| Compound | Space group | Method | dNN(Ti–Zn) [Å] | dNN(Ti–Pt) [Å] |
|---|---|---|---|---|
| intermetallic Ti5PtZn4 | P4/mmm | DFT-r2SCAN | 2.70 | 2.72 |